Simulation summary

According to r²SCAN, an O atom (bonded to 1 In and 2 Ga; 2.91 Å from the defect) at an O vacancy with one H 3.9 Å away (charge -1; as H on metal; the missing O was bonded to 1 Ga and 3 Zn; the metals nearest to the vacant site are Ga at 1.6 Å, Zn at 1.6 Å, Ga at 2.0 Å, Ga at 3.2 Å and Ga at 3.3 Å) in amorphous phase of In-Ga-Zn-O with 1:3:2 cation stoichiometry (remark: such values missed their lab check; a learned potential made the glass; it may ionize in a larger cell; metals trap two of the electrons, and in HSE06 such forms are almost never as stable as charge +1; the sign means little, as η is near 1) has an oxygen-17 quadrupolar coupling C_Q of 4.49 MHz and a η (EFG) of 0.97.

At the rev-vdW-DF2 level, Al(CH3)3/Al-terminated Al3Ti(110) with an Br precoverage of 8.6 nm⁻² (surface cell area 1.4 nm²) (remark: this method missed its lab check on clean surfaces; the surface itself rearranges; the layer rearranges into a lower form than its reference; an adsorbed state may be short-lived; it may split as it lands; the layer has a lower arrangement that the search missed; may include a further rebuilding of the surface) shows an adsorbate binding energy (negative = attractive) of -0.47 eV.

According to r²SCAN, an O atom (bonded to 1 In and 2 Ga; 3.37 Å from the defect) at an O vacancy (charge +2; the missing O was bonded to 1 In and 2 Ga; nearest metals Ga at 2.5 Å, In at 2.7 Å, In at 3.4 Å, Ga at 3.6 Å and Ga at 3.7 Å) in indium gallium oxide (amorphous, 1 In per 5 Ga) (remark: not checked against measurements; a learned potential made the glass; includes a lasting rearrangement of the glass; without the cell's charged background, about 0.2 eV higher per unit of positive charge; with the core hole its sign may differ) has an O 1s BE shift (initial state only) vs. mean O BE of the defect-free film of -0.45 eV and an initial-state O 1s core-level shift (CLS) from the same atom's binding energy in the pristine structure of -0.11 eV.

At the ωB97X-D3(BJ) level, the gas-phase abstraction V(N(CH3)2)4 + CH3 → V(CH3NCH2)(N(CH3)2)3 + CH4 shows an entropy change from separated reactants to the triplet-path TS at 298 K and 1 bar of -130.3 J/(mol K) and a zero-point energy contribution to the activation enthalpy relative to the separated reactants on the triplet pathway of -1.6 kJ/mol.

At the BEEF-vdW on rescaled rev-vdW-DF2 geometries level, outward hopping of atomic H at the W(110) facet (H coverage 15.8 atoms/nm² (9 per cell), most weakly bound atom moving from its most stable subsurface site (depth ≤ 2.15 Å) to its most stable surface site, the rest staying adsorbed) (remark: not checked against measurements; metastable, as a structure with another adatom moved lies lower; the saddle leads to a state with another adatom moved; not the effective barrier, as the route passes a lower minimum that would trap the atom) shows a saddle-point energy relative to the initial site, ZPE not included of 0.10 eV.

At the DD-r2SCAN level, vanadium replacing zirconium in monoclinic zirconia (M_tot = 2 μ_B at q = -1, M_tot = 3 μ_B at q = -2) (remark: the host also self-traps holes; such values missed their lab check) shows an emission bandwidth at 0 K for hole capture by a center of charge -2 of 0.54 eV.

According to PBEsol on HSE06 geometries, a gold–sodium defect pair (Au_{Si}–Na_{i}) in silicon-I (charge -1, spin 1/2, about C1 symmetry, nucleus: Si with 4 Si at 2.35 to 2.36 Å, 3.83 Å from the atom with the most spin) (remark: the isotropic part lacks core polarization) has a ²⁹Si Fermi contact term of -20.3 MHz and a ²⁹Si anisotropic hyperfine parameter b (with A∥ = a + 2b) of -3.38 MHz.

According to r²SCAN, vanadium (V, which isn't a vacancy) on Si's site in Si2N2O [Cmc21] (in its lowest form at each charge) (remark: not checked against measurements) has a charge-state -1 relaxation volume, Fermi level pinned to the valence band edge of 12.6 Å3 and a relaxation volume ΔV_rel of the -1 charge state, Fermi energy at the conduction band edge of 1.9 Å3.

At the optB88-vdW//rev-vdW-DF2 level, Al(CH3)3* on Al/Ni-terminated NiAl(110) precovered with 3.2 PF3/nm² (surface cell area 0.94 nm²) (remark: the same calculation in rev-vdW-DF2 missed its lab check on clean surfaces; it may split as it lands) shows an adsorbate binding energy (negative = attractive) of -0.58 eV and a change in adsorption energy relative to the clean surface (positive = weaker binding) of 0.36 eV.

At the B3LYP-D4/C-PCM level, TS2 of the aqueous Ga(OH)2(H2O)-PH2 + H2O reaction (Ga–P cleavage, cluster model of GaP) (6 further explicit waters, in pure water, hydrolysis; at this point: Ga-P breaks) shows an imaginary frequency magnitude of 45 cm^-1.

According to HSE06 at r2SCAN's lattice, Si on C's site next to vanadium (V, which isn't a vacancy) on Si's site in 4H-SiC [P63mc] (4H polytype, charge -1, C3v symmetry, atom: the defect's Si, with 3 Si and 1 V as neighbours) has a largest wavenumber from the one-atom partial Hessian (rest of the lattice frozen) of 479 cm^-1.

At the HSE06 level, C on O's site in rutile SnO2 [P42/mnm] (net spin 0 μB at charge 0 and 1 μB at charge -1) (remark: one charge is never the lowest (negative U); a lower electronic state was found; such values missed their lab check) shows an emission bandwidth at 0 K for hole capture by a center of charge -1 of 0.47 eV.

At the r2SCAN+rVV10 level, h-BN-like Al0.75Sc0.25N with 6.25% Si and 2.08% compensating vacancies on the cation sublattice, constrained to be planar (pinned to the wurtzite polymorph's (0001) surface mesh, biaxial in-plane strain of -2%, cation disorder from a single Al32Sc12Si3N48 SQS) (remark: not checked against measurements) shows a total energy difference with respect to the wurtzite-phase film of 418.3 meV per formula unit.

According to DD-RSH-CAM, lead replacing aluminum in ScAl7N8 [Cm, monoclinic] (ordered-alloy cell, site 2a, N coordination number 4, mean interatomic distance to these N atoms 1.91 Å) has a closest lead–nitrogen distance, charge state +1 of 2.09 angstrom, a distance of the Pb atom from the lattice site, charge +1 of 0.02 angstrom, a closest lead–nitrogen distance, charge state 0 of 2.19 angstrom, a distance of the Pb atom from the lattice site, charge 0 of 0.07 angstrom, a closest lead–nitrogen distance, charge state -1 of 2.26 angstrom and a distance of the Pb atom from the lattice site, charge -1 of 0.08 angstrom.

At the PBEsol on HSE06 geometries level, an N dangling bond (backed by two Si) (charge -1; 3.2 Å into the amorphous Si3N4 from the interface at the Ga face (0001) of GaN; nearest its centre are N at 0.0 Å, Si at 1.7 Å and Si at 1.7 Å) in a stack of Si3N4/GaN system (polar GaN orientations) (remark: atoms' shifts narrowly missed their lab check; one small model of the interface; the defect has rebonded away from its first site) shows an initial-state N 1s core-level shift (CLS) in binding energy due to the defect for a single atom at 2.9 Å from its centre (higher in value of 2 inequivalent sites there) of -0.21 eV, a defect-induced initial-state N 1s binding-energy shift for one atom 3.1 Å from the defect center (lower-valued of 2 site types at that distance) of -0.27 eV, an initial-state N 1s core-level shift (CLS) in binding energy due to the defect for a single atom at 3.1 Å from its centre (higher in value of 2 inequivalent sites there) of -0.13 eV, a defect-induced initial-state N 1s binding-energy shift for one atom 3.4 Å from the defect center (lower-valued of 2 site types at that distance) of -0.46 eV, an initial-state N 1s core-level shift (CLS) in binding energy due to the defect for a single atom at 3.4 Å from its centre (higher in value of 2 inequivalent sites there) of -0.26 eV and a defect-induced initial-state Si 2p core-level shift for one atom 3.5 Å from the defect center of -0.21 eV.

At the rev-vdW-DF2 level, the formation of SiH2N(CH3)2* and H* from SiH3N(CH3)2* on the Co/Si-terminated CoSi(100) slab with PF3 preadsorbed at a surface density of 4.3 nm⁻² (surface cell area 1.17 nm²) shows a d(Si–H) at the transition state for the bond being cleaved of 2.00 angstrom, an imaginary frequency of the transition state (magnitude, rigid slab) of 80 cm^-1, a net charge on the adsorbate at the saddle point (Bader partitioning) of -0.01 e and a zero-point vibrational energy correction to the forward reaction barrier of -0.05 eV.

At the HSE06 level, As on O's site in alpha-Al2O3 [R-3c] (net spin 0 μB at charge +5 and 1 μB at charge +4) (remark: it has rearranged away from the named sites; an unsure charge correction; such energies were too low in their lab check) shows a vertical emission energy for radiative capture of an electron by the defect in charge state +5 of 4.63 eV, an E_opt (vertical), electron photoionization to the conduction band from charge +4 of 7.17 eV, a vertical emission energy for radiative hole capture at charge state +4 of 0.94 eV and an E_opt (vertical), hole photoionization to the valence band from charge +5 of 3.49 eV.

At the PW6B95-D3(BJ)//ωB97X-D3(BJ) level, the product complex of the gas-phase oxygen transfer Mo(CH2CHCHCH2)2 + N2O → MoO(CH2CHCHCH2)2 + N2 (triplet state) (remark: not checked against measurements) shows a relative enthalpy ΔH at 298 K (isolated reactants taken as zero) of -274.7 kJ/mol.

According to ωB97M-V/SMD//B3LYP-D4, Si–O bond cleavage by aqueous F⁻ in the low-k organosilicate cluster model Si(CH3)2(OH)-OSi(OH)3 (microsolvated by 3 extra waters, 1 mol/L etchant, associative route) (remark: this method missed its lab check; no saddle was found, so a constrained structure stands in for it; in ωB97M-V/SMD it lies below a neighboring minimum, so is no barrier from that side) has a G(TS1) − G(separated reactants) for Si–F formation at 25 °C of 51.4 kJ/mol.

At the r2SCAN+rVV10 level, the reaction (O)2GaMe* + H2O → (O)2Ga(OH)* + CH4 (co-reactant's ligand exchange; following O-H* + GaMe3 → O-GaMe2* + CH4 and then O-H* + O-GaMe2* → (O)2GaMe* + CH4; the grafted Ga is bonded to two O of the surface) on SiO2 (amorphous, OH coverage 4.1 nm⁻²) (1.45 nm² supercell) (remark: one patch of a glass that a learned potential made) shows a ZPE contribution to E_a (from the adsorbed state) of -0.16 eV, a ZPE(TS) − ZPE(separated reactants) of -0.04 eV, a zero-point correction to the adsorption energy of the unreacted molecule of 0.12 eV and a change in zero-point energy from isolated reactants to isolated products of 0.03 eV.

According to rev-vdW-DF2, CH3CH2OH* → CH3CH2O* + H* on Ru(0001) with 1.3 2,4-dimethylpentadienyl ligands per nm² preadsorbed (1.59 nm² cell, dmpd: 2,4-dimethylpentadienyl) (remark: this method missed its lab check on clean surfaces' barriers; the clean surface's cell may differ in width) has a ΔE_TS relative to the clean surface (gas-phase reference for both) of 0.02 eV.

At the r2SCAN+rVV10 level, GaN (wurtzite), Li content 4.17% and Ta content 4.17% of cation sites (0 GPa, one Ga44Li2Ta2N48 quasirandom supercell, spatially uniform +P to −P switching through P6_3/mmc) shows a volume per cation site at the transition state of 22.32 Å3, a c/a ratio in the transition-state geometry of 1.419 and a calculated bandgap (at the transition state) of 1.74 eV.

According to r²SCAN, Ti diffusion along the coincidence interface of Mo(110) with Ta-terminated WC-type TaN(0001) (matched at 15:14 surface cells, rotated by 0.4°, TaN strained by 1.4% and -0.7%) (remark: this method missed its lab check; an idealized interface) has a segregation energy referenced to the solute's lowest-energy site in bulk Mo (negative values favor segregation) of 0.12 eV.

At the LAK on r2SCAN geometries level, an O atom (bonded to 1 In, 1 Ga and 1 Zn; 3.18 Å from the defect) at an O vacancy with one H 4.2 Å away (charge -1; as H on metal; the missing O was bonded to 2 In, 1 Ga and 1 Zn; the metals nearest to the vacant site are In at 1.6 Å, In at 2.0 Å, Zn at 2.2 Å, Ga at 3.3 Å and Ga at 3.4 Å) in amorphous InGaZnO4 (remark: such values missed their lab check; a learned potential made the glass; metals trap two of the electrons, and in HSE06 such forms are almost never as stable as charge +1) shows an oxygen-17 quadrupolar coupling C_Q of 5.39 MHz.

According to HISS, a lutetium–vacancy defect pair (Lu_{Hf}–v_{O}) in monoclinic hafnium oxide (O site type: 3 × Hf at mean 2.08 Å, spin polarization 0 μB at q = +1 and 1 μB at q = 0, metastable minimum used for q = 0) (remark: such values missed their lab check) has a vertical emission energy for radiative capture of an electron by the defect in charge state +1 of 0.58 eV and an E_opt (vertical), electron photoionization to the conduction band from charge 0 of 3.38 eV.

At the r2SCAN+rVV10 level, initially bare cubic TaN(100), after adsorbing 2.6 H per nm² (0.77 nm² cell) (remark: r2SCAN+rVV10's magnetism here may be an artefact; the starting surface has a lower form) shows a total number of ruptured back bonds in the cell of 0.

According to LC-ωPBE-D3(BJ)/SMD//B3LYP-D4, Ti-N bond breaking by aqueous H3PO4 etchant on surface-oxidized Ti nitride (surface cluster model TiF3-NHTi(OH)3) (pathway with the entering group first bound to the metal, at 1 M etchant with 3 more explicit waters) (remark: this method missed its lab check; the change with temperature is unreliable; rough, as its top isn't a saddle; the metal has fewer neighbors than in many solids, so may react far more easily than its film; the metal may hold too few waters; ωB97M-V's barriers on metals are below measured ones; forms with a further bridge, which can be much lower, were left out) has a log10 of the per-bond transition state theory rate in s⁻¹ at 80 °C in 1 M etchant of 6.4 and a log10 of the per-bond transition state theory rate in s⁻¹ at 160 °C in 1 M etchant of 7.9.

According to HSE06, a C atom (bonded to 4 Si at 1.85 to 2.15 Å; 3.0 Å from the defect's centre; 3.8 Å into the 4H-SiC from the interface) at a C vacancy (charge -2; 6.9 Å into the 4H-SiC from the interface) in a stack of SiO2 on a 4H-SiC(11-20) substrate (remark: one small model of the interface) has a net charge on C from ground-state IAO population analysis of -1.08 e.

According to r2SCAN with semicore states, an O atom (bonded to 3 In and 1 Ga at 1.86 to 2.31 Å) in indium gallium oxide (amorphous, 2 In per 1 Ga) (pristine, quenched model 8) (remark: such values missed their lab check; a learned potential made the glass) has an oxygen-17 quadrupolar coupling C_Q of -2.60 MHz.

According to rev-vdW-DF2//r2SCAN+rVV10, the etch reaction CuCl2(s) + 2 Hacnac(g) → Cu(acnac)2(g) + 2 HCl(g) (acnac = 4-iminopent-2-en-2-olate) of crystalline CuCl2 [C2/m] (remark: only r2SCAN+rVV10 has a lab check's verdict) has an overall ΔE per removed atom of 1.34 eV.

According to LAK on r2SCAN geometries, an O atom (bonded to 2 Ga and 1 Zn; 3.80 Å from the defect) at an O vacancy with one H 2.6 Å away (charge -1; as H on metal; the missing O was bonded to 4 Zn; the metals nearest to the vacant site are Zn at 1.5 Å, Zn at 1.6 Å, Zn at 1.8 Å, Zn at 2.1 Å and Zn at 3.5 Å) in gallium zinc oxide (amorphous, 1 Ga per 2 Zn) (remark: such values missed their lab check; a learned potential made the glass; metals trap two of the electrons, and in HSE06 such forms are almost never as stable as charge +1) has an oxygen-17 quadrupolar coupling C_Q of 3.81 MHz.

According to r2SCAN+rVV10, ZrO2 in the antipolar Pbca structure with a cation-site Ti doping level of 12.5% (on a (111) polar-phase template at +2% epitaxial strain, in its own energetically favored orientation, one Zr28Ti4O64 quasirandom configuration) has a crystal volume per cation-sublattice site of 33.81 Å3 and a half the trace of the in-plane stress tensor (tensile positive) of 8.2 GPa.